First-principles data

Q: What does PET-OMat-S (machine-learned potential) give for NbLi7 [Fm-3m]?
A: The enthalpy of formation is 0.33 eV atom⁻¹.

Task: estimate the rigid-ion Morse (force field) result for SrCaTi4O10 [P1] (-3% biaxial strain in the (100) plane, other dimensions held).
Answer: elastic strain energy 22.87 meV atom⁻¹ and mean in-plane normal stress in the tension-positive convention -9.926 GPa

Task: estimate the PBEsol result for Mg3CoO6 [R-3] (on the lattice of Mg3IrO6).
Answer: calculated bandgap energy 0.00 eV

Task: estimate the HSEsol result for AgCuBi [I4/mmm] (+2.4% uniaxial strain along [100]).
Answer: DOS within ~0.2 eV of E_F 0.399 states/eV per atom

Q: What does mBEEF give for Ag4In4Se5S3 [P1] (+2% biaxial strain in the (001) plane)?
A: The calculated bandgap energy is 0.79 eV.

Q: What does HSE06 give for Mg2HgZnTe4 [Cm]?
A: The calculated bandgap energy is 1.75 eV.

Task: estimate the r2SCAN result for Zr3AlO [Cmcm] (+0.5% biaxial strain in the (001) plane).
Answer: DOS within ~0.2 eV of E_F 0.505 states/eV per atom, elastic strain energy 0.643 meV atom⁻¹ and mean in-plane normal stress in the tension-positive convention 1.260 GPa

Q: What does r2SCAN give for Fe2TeS6 [P42/mnm] (at 20 GPa)?
A: The relative change in volume ΔV/V_0 is -20.10 %.